Relaxed structures from a DFT study of randomly placed Nb atoms on Ta sites in Ta (Im-3m); 25.0 per 100 lattice sites

They can include metastable forms, forms that only their symmetry keeps from distorting, and reference structures, such as a clean host or a free molecule. Many lattices were held, and may come from another functional. Learned potentials proposed many of the starting structures, and made any amorphous part.

A periodic cell (50 Nb and 150 Ta atoms), relaxed in PBEsol with the lattice free:
200
Lattice="-3.2835 -6.5495 -13.0828 3.2606 -13.1067 6.5509 -14.7552 -1.6595 4.9121" pbc="T T T"
Ta -3.278 -6.554 -13.062
Nb -4.918 -8.193 -11.449
Ta -6.58 -9.83 -9.825
Nb -3.287 -9.818 -9.8
Ta -6.558 -6.564 -9.827
Ta -3.287 -6.535 -9.823
Ta -1.659 -14.757 -8.173
Ta -8.21 -11.469 -8.164
Ta -4.938 -11.462 -8.174
Ta -1.656 -11.479 -8.18
Ta -14.788 -8.207 -8.176
Nb -11.477 -8.206 -8.161
Ta -4.947 -8.201 -8.169
Nb -1.67 -8.18 -8.16
Ta -4.922 -4.927 -8.193
Ta -8.183 -8.2 -8.14
Ta -3.309 -13.107 -6.559
Ta -13.112 -9.841 -6.551
Ta -13.132 -6.587 -6.559
Ta -6.57 -16.377 -6.52
Ta -3.3 -16.386 -6.537
Ta -13.127 -13.101 -6.531
Ta -9.854 -13.12 -6.546
Ta -6.576 -13.127 -6.535
Nb -6.567 -9.853 -6.521
Nb -16.386 -9.848 -6.537
Ta -9.869 -9.841 -6.531
Ta -3.268 -9.849 -6.511
Ta -9.87 -6.557 -6.535
Nb -6.568 -6.558 -6.518
Nb -3.279 -6.575 -6.545
Ta -8.204 -18.024 -4.884
Ta -4.947 -18.032 -4.877
Ta -1.666 -18.009 -4.905
Ta -14.794 -14.759 -4.917
Nb -11.504 -14.755 -4.896
Nb -8.211 -14.748 -4.899
Nb -4.912 -14.749 -4.904
Ta -1.641 -14.743 -4.909
Ta -14.755 -11.474 -4.888
Ta -11.486 -11.47 -4.891
Ta -8.21 -11.463 -4.895
Ta -4.942 -11.486 -4.914
Ta -1.641 -11.477 -4.913
Ta -14.765 -8.208 -4.881
Ta -11.488 -8.195 -4.892
Ta -8.22 -8.197 -4.901
Nb -4.927 -8.206 -4.9
Ta -1.624 -8.185 -4.873
Ta -8.221 -4.925 -4.904
Nb -4.926 -4.903 -4.907
Ta -1.649 -4.922 -4.916
Ta -9.849 -19.7 -3.259
Ta -6.584 -19.679 -3.25
Nb -9.859 -16.405 -3.284
Ta -3.292 -16.404 -3.272
Ta -0.03 -16.377 -3.27
Ta -13.15 -13.145 -3.262
Nb -9.851 -13.109 -3.272
Ta -6.57 -13.123 -3.253
Nb -3.287 -13.111 -3.275
Nb -13.111 -9.859 -3.261
Ta -9.832 -9.814 -3.261
Ta -3.307 -9.833 -3.288
Nb -0.011 -9.83 -3.262
Nb -13.115 -6.561 -3.274
Ta -9.83 -6.55 -3.259
Ta -6.568 -6.571 -3.256
Ta -16.415 -6.55 -3.259
Nb -3.295 -6.543 -3.261
Nb -6.558 -3.288 -3.261
Ta -3.273 -3.263 -3.269
Ta -13.153 -16.38 -3.242
Ta -6.548 -16.378 -3.246
Ta -0.006 -13.122 -3.24
Ta -6.559 -9.832 -3.246
Ta -1.632 -1.627 -1.67
Ta -14.771 -18.059 -1.624
Ta -4.944 -18.061 -1.63
Ta -11.493 -18.033 -1.636
Ta -8.218 -18.026 -1.642
Nb -14.78 -14.76 -1.621
Ta -11.486 -14.758 -1.605
Nb -8.234 -14.754 -1.617
Nb -4.909 -14.76 -1.606
Ta -1.647 -14.759 -1.618
Ta -14.771 -11.471 -1.645
Ta -11.485 -11.513 -1.636
Ta -8.226 -11.465 -1.636
Nb -4.943 -11.471 -1.641
Nb -1.647 -11.46 -1.638
Ta -14.757 -8.211 -1.627
Nb -11.493 -8.215 -1.647
Ta -8.181 -8.198 -1.626
Ta -4.917 -8.175 -1.604
Ta -1.667 -8.172 -1.636
Ta -14.748 -4.945 -1.621
Nb -11.476 -4.908 -1.62
Ta -8.182 -4.936 -1.624
Ta -4.922 -4.907 -1.614
Ta -1.641 -4.91 -1.636
Ta -13.119 -19.653 0.041
Ta -13.147 -16.404 0.008
Nb -9.857 -16.399 0.005
Ta -6.58 -16.39 0.005
Nb -3.31 -16.399 -0.006
Nb -0.025 -16.372 0.016
Ta -13.133 -13.125 0.014
Ta -9.848 -13.103 0.029
Ta -6.594 -13.12 0.009
Nb -3.303 -13.103 0.014
Ta -0.001 -13.079 0
Ta -13.119 -9.875 0.015
Ta -9.858 -9.833 -0.017
Ta -6.578 -9.848 0.006
Nb -3.292 -9.824 -0.007
Ta 0.004 -9.829 0.009
Nb -13.098 -6.592 0.018
Ta -9.836 -6.587 0
Ta -6.559 -6.56 0.012
Ta -0.011 -6.555 -0.001
Ta -3.277 -6.53 0.024
Nb -9.821 -3.287 -0.005
Ta -6.542 -3.279 0.025
Ta -3.27 -3.273 -0.002
Ta -0.01 -3.271 -0.018
Ta -8.224 -18.028 1.628
Ta -11.492 -14.774 1.642
Ta 1.608 -14.752 1.638
Ta -1.67 -14.718 1.64
Ta -11.468 -11.495 1.642
Ta -8.219 -11.474 1.64
Nb -4.936 -11.481 1.649
Ta -1.667 -11.462 1.632
Nb 1.624 -11.466 1.643
Ta -14.757 -8.193 1.65
Ta -8.189 -8.208 1.64
Ta -4.922 -8.188 1.64
Ta -1.654 -8.208 1.633
Ta -14.759 -4.964 1.626
Ta -11.47 -4.908 1.646
Ta -8.204 -4.941 1.638
Ta -4.926 -4.928 1.647
Ta -1.632 -4.921 1.642
Nb -8.21 -1.659 1.632
Nb -4.922 -1.641 1.639
Ta -11.488 -18.032 1.656
Ta -8.211 -14.757 1.659
Ta -4.934 -14.767 1.652
Nb -11.485 -8.212 1.663
Ta -13.141 -16.411 3.299
Nb -9.853 -16.386 3.291
Ta -6.579 -16.396 3.269
Ta -13.097 -13.136 3.265
Ta -9.849 -13.117 3.27
Ta -6.576 -13.118 3.283
Ta -3.303 -13.092 3.302
Ta -0.039 -13.102 3.267
Nb -13.135 -9.851 3.282
Nb -9.837 -9.839 3.265
Ta -6.552 -9.848 3.273
Ta -3.295 -9.841 3.294
Ta -0.022 -9.847 3.277
Ta -13.109 -6.551 3.303
Ta -9.855 -6.552 3.273
Ta -6.563 -6.563 3.275
Ta -3.285 -6.553 3.274
Ta -0.017 -6.572 3.278
Ta -13.127 -3.311 3.268
Ta -9.842 -3.289 3.292
Ta -6.56 -3.287 3.281
Ta -11.495 -14.764 4.905
Nb -4.934 -14.758 4.9
Ta -1.644 -14.763 4.893
Ta -8.221 -14.735 4.922
Ta -11.484 -11.47 4.921
Ta -8.205 -11.468 4.92
Ta -4.945 -11.459 4.948
Nb -1.659 -11.478 4.929
Ta 1.627 -11.482 4.926
Ta -11.481 -8.211 4.936
Ta -8.212 -8.206 4.89
Ta -4.924 -8.202 4.896
Ta -1.655 -8.194 4.892
Ta -8.199 -4.951 4.906
Ta -11.478 -4.926 4.921
Nb -9.843 -13.114 6.538
Ta -0.017 -13.12 6.547
Ta -6.562 -9.834 6.547
Nb -9.873 -16.394 6.569
Ta -6.559 -13.101 6.552
Ta -3.3 -13.122 6.554
Ta -13.148 -9.844 6.564
Nb -9.84 -9.83 6.573
Ta -13.131 -6.578 6.553
Nb -11.492 -14.76 8.179
Ta -8.212 -14.76 8.18
Ta -11.487 -11.476 8.189
Ta -8.209 -11.504 8.194
Nb -9.855 -13.128 9.835

A periodic cell (50 Nb and 150 Ta atoms), relaxed in PBEsol with the lattice free:
200
Lattice="-0.01 -6.5445 -13.1097 -13.0949 -6.5481 3.2691 -6.5691 13.121 -6.5758" pbc="T T T"
Nb -8.212 4.942 -18.064
Ta -13.122 0.027 -16.4
Ta -9.841 0.034 -16.409
Ta -3.316 0.013 -16.39
Ta -13.137 3.298 -16.411
Ta -9.843 3.283 -16.41
Ta -6.588 3.296 -16.375
Ta -6.601 6.556 -16.401
Ta -18.033 -1.612 -14.768
Nb -14.759 -1.603 -14.769
Ta -11.456 -1.623 -14.778
Ta -8.208 -1.609 -14.761
Ta -4.93 -1.63 -14.757
Ta -4.932 1.638 -14.753
Ta -18.045 1.656 -14.758
Ta -14.781 1.676 -14.773
Nb -11.484 1.666 -14.768
Ta -11.505 4.943 -14.789
Nb -8.23 4.925 -14.764
Ta -8.19 1.632 -14.74
Ta -13.105 -3.241 -13.153
Nb -16.382 -3.259 -13.122
Ta -9.837 -3.263 -13.126
Ta -6.56 -3.273 -13.116
Ta -3.296 -3.254 -13.09
Nb -16.392 0.029 -13.129
Ta -13.103 0.006 -13.132
Ta -9.864 0.025 -13.116
Nb -6.557 0.004 -13.127
Ta -3.27 0.014 -13.112
Ta -16.421 3.299 -13.14
Nb -13.117 3.29 -13.14
Ta -9.827 3.29 -13.132
Ta -6.56 3.308 -13.125
Ta -9.85 6.544 -13.128
Ta -6.578 6.567 -13.129
Ta -14.754 -8.179 -11.492
Ta -11.494 -8.152 -11.485
Nb -8.193 -8.19 -11.464
Ta -4.923 -8.175 -11.475
Ta -14.753 -4.895 -11.497
Ta -11.482 -4.909 -11.5
Ta -8.192 -4.888 -11.485
Ta -4.917 -4.928 -11.474
Ta -1.65 -4.911 -11.474
Nb -18.012 -1.614 -11.495
Ta -14.735 -1.617 -11.475
Ta -11.481 -1.648 -11.487
Ta -8.219 -1.617 -11.485
Nb -4.948 -1.619 -11.475
Ta -8.178 1.63 -11.481
Ta -18.048 1.665 -11.517
Ta -14.772 1.658 -11.494
Nb -11.482 1.658 -11.489
Ta -4.929 1.661 -11.478
Ta -14.767 4.917 -11.511
Nb -11.498 4.944 -11.484
Nb -8.197 4.915 -11.466
Ta -4.911 4.919 -11.471
Nb -8.222 8.219 -11.5
Ta -9.832 -6.544 -9.863
Nb -13.113 -3.273 -9.852
Ta -9.823 -3.271 -9.864
Ta -3.291 -3.253 -9.855
Ta -13.105 0.018 -9.855
Ta -16.411 3.299 -9.855
Nb -9.819 3.292 -9.854
Ta -13.124 6.591 -9.859
Ta -9.836 6.595 -9.858
Ta -6.564 6.562 -9.869
Nb -6.556 9.844 -9.87
Ta -13.1 -13.069 -9.85
Ta -13.107 -9.813 -9.837
Ta -9.841 -9.815 -9.842
Ta -3.285 -6.556 -9.835
Ta -13.116 -6.548 -9.844
Ta -6.563 -6.544 -9.838
Ta -16.402 -3.265 -9.839
Ta -6.561 -3.282 -9.835
Ta -16.392 0.021 -9.847
Ta -9.862 -0.003 -9.842
Nb -6.561 0.004 -9.837
Ta -3.286 0.006 -9.835
Nb -13.13 3.301 -9.846
Ta -6.545 3.302 -9.834
Ta -3.286 3.285 -9.836
Nb -14.726 -8.173 -8.213
Ta -11.451 -8.169 -8.198
Ta -8.191 -8.184 -8.18
Ta -14.746 -4.881 -8.207
Ta -11.47 -4.909 -8.221
Ta -8.204 -4.916 -8.221
Ta -4.903 -4.912 -8.199
Ta -1.655 -4.914 -8.209
Ta -14.749 -1.617 -8.218
Ta -11.478 -1.649 -8.212
Ta -8.206 -1.629 -8.2
Ta -4.938 -1.632 -8.178
Nb -1.646 -1.632 -8.193
Ta -14.746 1.645 -8.225
Ta -4.925 1.637 -8.203
Nb -18.024 1.663 -8.24
Nb -11.474 1.669 -8.209
Ta -8.182 1.651 -8.213
Nb -14.749 4.937 -8.225
Ta -11.448 4.934 -8.214
Ta -8.206 4.942 -8.197
Ta -4.924 4.931 -8.221
Ta -18.029 4.958 -8.229
Nb -11.486 8.214 -8.233
Ta -8.186 8.214 -8.213
Nb -4.932 8.193 -8.191
Ta -13.109 -9.823 -6.568
Nb -13.121 -6.532 -6.563
Nb -9.82 -6.546 -6.556
Ta -6.538 -6.526 -6.556
Nb -9.844 -3.261 -6.566
Ta -6.571 -3.288 -6.574
Nb -3.27 -3.258 -6.565
Ta -13.122 -3.246 -6.566
Ta -16.385 0.032 -6.592
Ta -13.103 0.017 -6.577
Ta -9.86 0.036 -6.584
Nb -6.564 0.008 -6.553
Ta -3.263 0.02 -6.553
Ta -16.37 3.276 -6.582
Ta -13.111 3.291 -6.567
Ta -9.828 3.28 -6.56
Ta -6.555 3.286 -6.565
Ta -3.313 3.276 -6.576
Nb -16.397 6.564 -6.58
Ta -13.088 6.55 -6.594
Ta -9.856 6.581 -6.575
Nb -6.569 6.558 -6.565
Ta -9.842 9.833 -6.571
Nb -6.552 9.859 -6.556
Ta -8.203 -1.608 -4.95
Nb -18.031 4.934 -4.955
Ta -14.757 8.187 -4.952
Ta -11.453 -8.186 -4.925
Ta -14.758 -4.884 -4.921
Nb -11.486 -4.902 -4.921
Nb -8.187 -4.906 -4.928
Ta -4.903 -4.886 -4.941
Ta -14.752 -1.612 -4.948
Ta -11.467 -1.611 -4.925
Ta -4.937 -1.638 -4.926
Nb -1.636 -1.631 -4.898
Ta -8.196 1.643 -4.926
Ta -4.923 1.62 -4.913
Ta -14.731 1.654 -4.94
Ta -11.469 1.657 -4.914
Ta -1.647 1.654 -4.916
Ta -14.724 4.943 -4.949
Ta -11.468 4.915 -4.933
Ta -8.223 4.919 -4.94
Nb -4.937 4.93 -4.937
Nb -11.496 8.214 -4.938
Nb -8.178 8.194 -4.938
Ta -4.901 8.237 -4.919
Ta -13.089 -9.818 -3.306
Ta -13.107 -6.552 -3.273
Ta -9.822 -6.538 -3.291
Nb -13.108 -3.259 -3.292
Ta -9.813 -3.269 -3.279
Ta -6.565 -3.27 -3.3
Ta -3.294 -3.27 -3.265
Nb -16.368 0.014 -3.298
Ta -13.094 0.027 -3.307
Ta -9.829 0.006 -3.283
Ta -6.559 0.001 -3.265
Ta -3.282 -0.017 -3.283
Ta -16.359 3.322 -3.326
Ta -13.111 3.295 -3.289
Ta -9.826 3.288 -3.289
Ta -6.571 3.29 -3.297
Nb -3.289 3.29 -3.297
Ta -16.394 6.572 -3.306
Ta -6.554 6.562 -3.298
Nb -14.732 -1.63 -1.658
Ta -11.47 -1.63 -1.656
Nb -8.183 -1.64 -1.659
Ta -11.466 1.643 -1.652
Ta -4.906 1.65 -1.651
Ta -14.752 1.653 -1.66
Ta -8.185 1.667 -1.65
Ta -11.462 -4.908 -1.649
Ta -8.207 -4.913 -1.618
Ta -4.903 -1.631 -1.636
Ta -1.647 -1.649 -1.634
Ta -1.673 1.649 -1.635
Ta -13.119 -6.521 0.003
Ta -13.091 -3.285 0.004
Nb -6.556 -3.271 -0.007
Ta -9.849 -3.244 -0.001
Nb -13.115 0.011 -0.026
Ta -9.801 0.002 -0.016
Ta -6.557 0.019 -0.016
Ta -3.276 -0.001 -0.005
Nb -11.46 -4.895 1.636

A periodic cell (50 Nb and 150 Ta atoms), relaxed in PBEsol with the lattice free:
200
Lattice="-0.0026 -6.5433 13.0793 -0.0005 -13.0899 -6.5411 16.4422 0.0018 -0.0024" pbc="T T T"
Ta 0.007 -13.087 -6.525
Ta 6.573 -13.082 -6.538
Ta 1.645 -11.454 -4.915
Ta 8.224 -11.47 -4.925
Ta 14.795 -11.465 -4.905
Ta 4.929 -11.44 -4.901
Ta 11.515 -11.441 -4.882
Ta -0.001 -13.085 -3.261
Ta 3.291 -13.093 -3.271
Ta 6.573 -13.075 -3.26
Ta 9.868 -13.1 -3.265
Ta 13.151 -13.101 -3.266
Nb 3.285 -9.816 -3.27
Ta 6.609 -9.817 -3.289
Ta 9.853 -9.814 -3.282
Ta 13.155 -9.803 -3.272
Ta 16.422 -9.82 -3.251
Ta 3.287 -6.546 -3.264
Ta 6.582 -6.548 -3.274
Nb 1.645 -8.178 -1.651
Ta 4.947 -4.917 -1.663
Ta 1.629 -14.751 -1.645
Ta 8.223 -14.751 -1.64
Nb 4.922 -14.735 -1.623
Nb 11.522 -14.738 -1.628
Ta 14.801 -14.727 -1.62
Nb 1.658 -11.472 -1.639
Nb 8.222 -11.46 -1.637
Nb 14.783 -11.457 -1.636
Ta 4.931 -11.429 -1.636
Ta 11.508 -11.434 -1.648
Ta 4.947 -8.186 -1.635
Ta 8.224 -8.162 -1.632
Ta 11.506 -8.175 -1.642
Ta 14.782 -8.173 -1.618
Nb 1.657 -4.897 -1.639
Ta 8.215 -4.911 -1.634
Ta 11.486 -4.904 -1.619
Nb 14.794 -4.903 -1.642
Nb 3.288 -16.35 0.022
Ta 6.567 -16.367 0.016
Nb 9.856 -16.36 0.008
Ta 0.003 -13.094 -0.005
Ta 3.288 -13.082 -0.007
Ta 6.575 -13.107 -0.009
Ta 9.864 -13.096 -0.023
Ta 13.146 -13.069 -0.001
Ta -0.001 -9.831 -0.004
Ta 3.265 -9.81 0.011
Nb 6.573 -9.825 -0.006
Nb 9.872 -9.831 -0.007
Ta 13.171 -9.808 0.002
Nb 0.011 -6.546 -0.021
Ta 3.304 -6.537 -0.002
Ta 6.562 -6.533 0.003
Nb 9.854 -6.539 -0.003
Ta 13.151 -6.536 -0.007
Nb 0.002 -3.255 0.005
Ta 3.279 -3.267 0.001
Nb 6.557 -3.265 -0.015
Ta 13.162 -3.276 0.001
Nb 9.873 -3.242 -0.004
Ta 3.286 -0.005 0.007
Nb 1.646 -14.728 1.628
Ta 4.938 -14.717 1.649
Ta 8.213 -14.725 1.636
Ta 14.791 -14.709 1.627
Ta 1.64 -11.455 1.632
Ta 8.219 -11.461 1.639
Ta 14.807 -11.453 1.646
Ta 4.925 -11.449 1.625
Ta 11.508 -11.432 1.626
Nb 1.634 -8.169 1.626
Ta 4.95 -8.207 1.625
Ta 8.22 -8.181 1.623
Ta 11.504 -8.173 1.623
Ta 14.793 -8.171 1.63
Ta 1.62 -4.893 1.644
Nb 4.931 -4.91 1.633
Ta 8.232 -4.885 1.629
Ta 11.506 -4.922 1.626
Ta 14.809 -4.911 1.629
Nb 4.929 -1.623 1.643
Nb 11.519 -1.626 1.614
Ta 14.811 -1.628 1.636
Nb 11.508 -14.717 1.65
Ta 1.625 -1.634 1.659
Ta 8.217 -1.633 1.655
Ta 0.005 -16.347 3.242
Nb 9.865 -13.088 3.249
Ta 3.305 -6.557 3.236
Ta 13.153 -3.275 3.247
Ta 3.285 -16.36 3.285
Ta 6.577 -16.352 3.27
Ta 9.867 -16.373 3.287
Ta 13.144 -16.358 3.292
Ta 0.006 -13.095 3.269
Ta 3.282 -13.089 3.267
Ta 6.564 -13.079 3.266
Ta 13.159 -13.081 3.261
Ta 0.003 -9.824 3.266
Ta 3.28 -9.809 3.265
Ta 6.591 -9.825 3.281
Ta 9.862 -9.793 3.264
Ta 13.14 -9.81 3.258
Ta 6.586 -6.551 3.255
Nb 0.002 -6.541 3.286
Ta 9.853 -6.544 3.279
Ta 13.132 -6.541 3.261
Nb 3.284 -3.28 3.254
Nb 6.577 -3.28 3.286
Ta 9.893 -3.273 3.266
Ta 16.412 -3.267 3.298
Ta 1.657 -17.98 4.911
Ta 4.941 -17.985 4.908
Ta 8.195 -17.989 4.902
Nb 11.496 -18 4.916
Nb 14.812 -17.989 4.914
Ta 1.631 -14.746 4.926
Ta 4.929 -14.716 4.898
Ta 8.227 -14.719 4.898
Ta 11.509 -14.697 4.919
Ta 14.8 -14.707 4.885
Nb 1.641 -11.466 4.896
Ta 4.936 -11.451 4.898
Ta 8.228 -11.459 4.904
Ta 11.509 -11.453 4.887
Ta 14.783 -11.448 4.896
Nb 1.641 -8.155 4.911
Ta 4.945 -8.181 4.882
Ta 8.22 -8.178 4.906
Ta 11.512 -8.181 4.909
Ta 14.777 -8.193 4.873
Ta 1.673 -4.896 4.911
Ta 4.925 -4.935 4.922
Ta 8.217 -4.901 4.903
Ta 11.497 -4.919 4.896
Nb 14.785 -4.913 4.896
Ta 9.865 -19.623 6.538
Ta 13.15 -19.629 6.536
Ta 3.307 -16.36 6.526
Ta 9.86 -16.377 6.534
Ta 13.141 -16.352 6.535
Nb 16.433 -16.36 6.541
Ta 6.576 -16.35 6.54
Ta 0.004 -13.077 6.541
Ta 3.282 -13.079 6.539
Ta 6.555 -13.088 6.536
Ta 13.171 -13.085 6.546
Ta 0.005 -9.808 6.511
Ta 3.278 -9.832 6.513
Ta 6.555 -9.819 6.534
Nb 9.87 -9.813 6.53
Ta 13.164 -9.818 6.537
Nb 3.292 -6.569 6.542
Ta 13.156 -6.564 6.543
Ta 6.59 -6.544 6.538
Ta 9.858 -6.539 6.531
Ta 16.418 -6.541 6.539
Ta 0.006 -3.289 6.55
Nb 13.16 -3.278 6.545
Nb 9.865 -13.094 6.554
Ta 1.656 -14.737 8.161
Ta 4.926 -14.723 8.182
Ta 8.22 -14.719 8.167
Ta 11.496 -14.74 8.174
Nb 14.799 -14.728 8.172
Ta 4.915 -11.468 8.178
Nb 11.509 -11.453 8.167
Ta 1.644 -11.438 8.176
Ta 8.201 -11.45 8.162
Ta 14.82 -11.449 8.156
Ta 1.638 -8.177 8.179
Nb 4.925 -8.185 8.157
Ta 8.238 -8.18 8.152
Ta 11.494 -8.182 8.178
Nb 14.796 -8.194 8.181
Ta 1.67 -4.939 8.177
Ta 4.927 -4.9 8.178
Ta 8.201 -4.91 8.186
Nb 11.496 -4.914 8.158
Nb 14.803 -4.896 8.181
Ta 0.002 -13.107 9.792
Ta 9.859 -13.081 9.806
Ta 13.144 -13.083 9.806
Nb 3.296 -9.809 9.812
Ta 6.599 -9.81 9.781
Ta 9.856 -9.824 9.806
Ta 13.134 -9.829 9.801
Nb 16.425 -9.823 9.797
Ta 6.575 -6.556 9.806
Ta 3.31 -6.537 9.836
Ta 9.856 -6.54 9.812
Ta 13.136 -6.532 9.804
Nb 16.436 -6.524 9.809
Nb 1.616 -8.162 11.44
Nb 4.933 -8.182 11.446
Nb 8.236 -8.177 11.446
Ta 11.53 -8.191 11.42
Ta 14.773 -8.174 11.45
